Calculated properties

r2SCAN meta-GGA gives TiCoMo in Imma an E$_f$ of -0.02 eV per atom.
DFT (PBEsol) gives Sc$_6$Cr$_2$InS$_3$ in C2/m (remark: not the ground state) an E$_f$ of -0.81 eV per atom.
r²SCAN+D3(BJ) predicts that zinc iodide in P$\bar{3}$m1 has an E$_f$ of -0.81 eV per atom. In experiments on ZnI2 (P-3m1), the formation enthalpy is -208 kJ/mol, or -0.719 eV/atom (CdI2 type).
TPSS gives CrNiP in P$\bar{6}$2m (remark: doubtful: it includes the strain energy of another functional's geometry) an E$_f$ of -0.50 eV per atom.
HSE06 hybrid DFT predicts that Mg$_6$Zn$_2$N in P4/mmm has an E$_f$ of -0.20 eV per atom.
LAK predicts that AlSiO$_3$ in P$\bar{3}$1m has an E$_f$ of -2.97 eV per atom.
r2SCAN meta-GGA predicts that cadmium tin arsenide in P$\bar{4}$m2 has an E$_f$ of -0.18 eV per atom. Experimentally, CdSnAs2 (I-42d) has a formation enthalpy of -60.7 kJ/mol.
PET-OMat-S (machine-learned potential) gives YPt$_2$Pd in P4/mmm an E$_f$ of -0.97 eV per atom.
PET-OMat-S (machine-learned potential) predicts that GeSi$_{10}$C in P3m1 has an E$_f$ of 0.17 eV per atom.
DFT (PBEsol) gives PbZnSe$_2$ in P6$_3$mc an E$_f$ of -0.43 eV per atom.
DFT (PBEsol) predicts that YZnPO in P4/nmm has an E$_f$ of -1.91 eV per atom.
WC predicts that PtPd$_3$ in Cmmm has an E$_f$ of -0.02 eV per atom.
DFT-LDA gives RbKPdC$_2$ in P3m1 an E$_f$ of 0.07 eV per atom.
r²SCAN+rVV10 gives ordered SbSe$_{0.5}$S$_{1.5}$ in Cm (remark: doubtful: it includes the strain energy of another functional's geometry) an E$_f$ of -0.29 eV per atom.
DFT-LDA predicts that LaLu2NO2 in P-3m1 has an E$_f$ of -2.96 eV per atom.
SCAN gives Pb5SSe4 in I4/mmm an E$_f$ of -0.61 eV per atom.